{"compound": "AlH3", "space_group": "R-3c", "method": "r²SCAN", "rms displacement along one axis at 298 K (Al) [Å]": 0.081, "rms displacement along one axis at 298 K (H) [Å]": 0.148}
{"compound": "Sr2Al2GeO7", "space_group": "P2_1", "method": "r²SCAN", "rms displacement along one axis at 298 K (Sr) [Å]": 0.086, "rms displacement along one axis at 298 K (Al) [Å]": 0.070, "rms displacement along one axis at 298 K (Ge) [Å]": 0.068, "rms displacement along one axis at 298 K (O) [Å]": 0.090}
{"compound": "ZrMn6Sn6", "space_group": "P6/mmm", "method": "r²SCAN", "rms displacement along one axis at 298 K (Zr) [Å]": 0.090, "rms displacement along one axis at 298 K (Mn) [Å]": 0.087, "rms displacement along one axis at 298 K (Sn) [Å]": 0.085}
{"compound": "Mg8Rh4B", "space_group": "Fd-3m", "method": "r²SCAN", "rms displacement along one axis at 298 K (Mg) [Å]": 0.104, "rms displacement along one axis at 298 K (Rh) [Å]": 0.091, "rms displacement along one axis at 298 K (B) [Å]": 0.102}
{"compound": "Ba2Zn2AsPO", "space_group": "Cm", "method": "r²SCAN", "rms displacement along one axis at 298 K (Ba) [Å]": 0.102, "rms displacement along one axis at 298 K (Zn) [Å]": 0.099, "rms displacement along one axis at 298 K (As) [Å]": 0.090, "rms displacement along one axis at 298 K (P) [Å]": 0.092, "rms displacement along one axis at 298 K (O) [Å]": 0.106}
{"compound": "Ti3B2", "space_group": "P4/mbm", "method": "r²SCAN", "rms displacement along one axis at 298 K (Ti) [Å]": 0.060, "rms displacement along one axis at 298 K (B) [Å]": 0.069}
{"compound": "SrMgPt", "space_group": "Pnma", "method": "r²SCAN", "rms displacement along one axis at 298 K (Sr) [Å]": 0.101, "rms displacement along one axis at 298 K (Mg) [Å]": 0.106, "rms displacement along one axis at 298 K (Pt) [Å]": 0.101}
{"compound": "YFeTeO6", "space_group": "P-31c", "method": "r²SCAN+U", "rms displacement along one axis at 298 K (Y) [Å]": 0.069, "rms displacement along one axis at 298 K (Fe) [Å]": 0.069, "rms displacement along one axis at 298 K (Te) [Å]": 0.056, "rms displacement along one axis at 298 K (O) [Å]": 0.078}
{"compound": "Mg2HgTe3", "space_group": "Cc", "method": "r²SCAN+rVV10", "rms displacement along one axis at 298 K (Mg) [Å]": 0.152, "rms displacement along one axis at 298 K (Hg) [Å]": 0.187, "rms displacement along one axis at 298 K (Te) [Å]": 0.141}
{"compound": "AgCN4H4", "space_group": "P-1", "method": "r²SCAN+rVV10", "rms displacement along one axis at 298 K (Ag) [Å]": 0.166, "rms displacement along one axis at 298 K (C) [Å]": 0.138, "rms displacement along one axis at 298 K (N) [Å]": 0.156, "rms displacement along one axis at 298 K (H) [Å]": 0.201}
{"compound": "LiSmGe", "space_group": "P-62m", "method": "r²SCAN", "rms displacement along one axis at 298 K (Li) [Å]": 0.117, "rms displacement along one axis at 298 K (Sm) [Å]": 0.085, "rms displacement along one axis at 298 K (Ge) [Å]": 0.086}
{"compound": "YZnAsO", "space_group": "R-3m", "method": "r²SCAN", "rms displacement along one axis at 298 K (Y) [Å]": 0.072, "rms displacement along one axis at 298 K (Zn) [Å]": 0.098, "rms displacement along one axis at 298 K (As) [Å]": 0.081, "rms displacement along one axis at 298 K (O) [Å]": 0.083}